Calculated properties

the reaction CH2CHCH2* → CH2CHCH* + H* on Al-terminated Ni2Al3(10-11); harmonic transition-state theory on RPBE//rev-vdW-DF2; 200 °C forward rate constant, log10(k/s⁻¹) 1.0; 300 °C forward rate constant, log10(k/s⁻¹) 3.2; 400 °C forward rate constant, log10(k/s⁻¹) 4.8; lg(k_rev/s⁻¹) at 300 °C, site-normalised, unit coverages 3.3
dissociation of BHN(C(CH3)(NCH3))(CH3)* into BN(C(CH3)(NCH3))(CH3)* and H* on Ru(10-11); harmonic transition-state theory on RPBE//rev-vdW-DF2; 200 °C forward rate constant, log10(k/s⁻¹) 12.7; 300 °C forward rate constant, log10(k/s⁻¹) 12.8; 400 °C forward rate constant, log10(k/s⁻¹) 12.9; lg(k_rev/s⁻¹) at 300 °C, site-normalised, unit coverages 3.0
the reaction Al(C2H5)3* → Al(C2H5)2* + C2H5* on Al-terminated γ-TiAl(110) precovered with 6.6 C2H5 per nm², 1.37 nm² cell; harmonic transition-state theory on r2SCAN+rVV10//rev-vdW-DF2 (remark: the same calculation in rev-vdW-DF2 missed its lab check on clean surfaces' barriers; the surface itself rearranges; an adsorbed state may be short-lived; the barrier may be too high, as the path starts above the reactants' lowest state; the saddle has no imaginary mode on a rigid slab; the layer rearranges into a higher form than its reference, and a lower one may exist; may include a further rebuilding of the surface; the slab's lower magnetic state isn't used; may be too fast, as any rise to the separated fragments isn't counted); 200 °C forward rate constant, log10(k/s⁻¹) -21.7; 300 °C forward rate constant, log10(k/s⁻¹) -16.4; 400 °C forward rate constant, log10(k/s⁻¹) -12.6
reaction Ir(cod)(Cp)* → Ir(Cp)* + cod* on Ir(100), cod: 1,5-cyclooctadiene; harmonic transition-state theory on r2SCAN+rVV10//rev-vdW-DF2 (remark: the same calculation in rev-vdW-DF2 missed its lab check on barriers; only an estimate, as no saddle converged); 200 °C forward rate constant, log10(k/s⁻¹) -20.6; 300 °C forward rate constant, log10(k/s⁻¹) -14.8; 400 °C forward rate constant, log10(k/s⁻¹) -10.7; lg(k_rev/s⁻¹) at 300 °C, site-normalised, unit coverages -46.5; log₁₀ of the surface reaction probability per collision from the gas phase at 300 °C -13.2
decomposition of CCHCHCC* to CHCHC* + C2* on D0₂₃-structured (I4/mmm) ZrAl3(110) with Al termination; harmonic transition-state theory on r2SCAN+rVV10//rev-vdW-DF2 (remark: the same calculation in rev-vdW-DF2 missed its lab check on barriers); 200 °C forward rate constant, log10(k/s⁻¹) -4.2; 300 °C forward rate constant, log10(k/s⁻¹) -1.3; 400 °C forward rate constant, log10(k/s⁻¹) 0.7; lg(k_rev/s⁻¹) at 300 °C, site-normalised, unit coverages 3.3
reaction Co(iPr-dad)2* → Co(iPr-dad)* + iPr-dad* on Co/Si-terminated CoSi(100) precovered with 15.4 Si per nm², 1.56 nm² cell, iPr-dad: 1,4-diisopropyl-1,4-diazabutadiene; harmonic transition-state theory on r2SCAN+rVV10//rev-vdW-DF2 (remark: the same calculation in rev-vdW-DF2 missed its lab check on clean surfaces' barriers; the surface itself rearranges; an adsorbed state may be short-lived; the barrier may be far too high, as the path may not begin at the reactant's lowest pose; the energy of spin polarization is rev-vdW-DF2's; the layer is metastable; only an estimate, as no saddle converged; the slab's lower magnetic state isn't used); 200 °C forward rate constant, log10(k/s⁻¹) 8.0; 300 °C forward rate constant, log10(k/s⁻¹) 8.6; 400 °C forward rate constant, log10(k/s⁻¹) 9.0
reaction Cu(hfac)(vtms)* → Cu(hfac)* + vtms* on Al-terminated θ-CuAl2(001) precovered with 1.6 hfac per nm², 1.83 nm² cell, hfac: hexafluoroacetylacetonate, vtms: vinyltrimethylsilane, SiC5H12; harmonic transition-state theory on r2SCAN+rVV10//rev-vdW-DF2 (remark: the same calculation in rev-vdW-DF2 missed its lab check on clean surfaces' barriers; the surface itself rearranges; the layer rearranges into a higher form than its reference, and a lower one may exist; may be too fast, as any rise to the separated fragments isn't counted; further bonds break past the saddle); 200 °C forward rate constant, log10(k/s⁻¹) 1.6; 300 °C forward rate constant, log10(k/s⁻¹) 3.8; 400 °C forward rate constant, log10(k/s⁻¹) 5.3; common logarithm of the reaction probability per surface collision from the gas phase at 300 °C, layer blocking not included 0.0
reaction SiH3N(CH3)2* → SiH2N(CH3)2* + H* on Si-terminated tetragonal MoSi2(112) precovered with 8.1 CO per nm², 1.24 nm² cell; harmonic transition-state theory on RPBE//rev-vdW-DF2 (remark: the surface itself rearranges; the layer rearranges into a lower form than its reference; the layer has a lower arrangement that the search missed; counts from the reactant's rearranged layer; the top may be too high, as its layer is in a higher form than the reactant's; may include a further rebuilding of the surface; only an estimate, as no saddle converged; may be too fast, as any rise to the separated fragments isn't counted; the reactant is unbound in this method, so this means little); 200 °C forward rate constant, log10(k/s⁻¹) 1.5; 300 °C forward rate constant, log10(k/s⁻¹) 3.4; 400 °C forward rate constant, log10(k/s⁻¹) 4.8